Q: What does r2SCAN+rVV10 give for a free-standing (100) film of 6 cation layers cut from cubic (fluorite, Fm-3m) CeO2 (in-plane lattice relaxed, with areas as cut, bare) (remark: not checked against measurements)?
A: The ε_min (in-plane principal, vs. bulk, tensile > 0) is -3.58 %, the in-plane ε_max relative to the bulk lattice parameters, tensile positive is 3.51 % and the in-plane lattice relaxation energy, positive for a gain is 45.7 meV per cation.